First-principles data

Ti₂N₂O [No. 36]
functional: MACE-MPA-0 (machine-learned potential)
atomic volume: 17 Å3/atom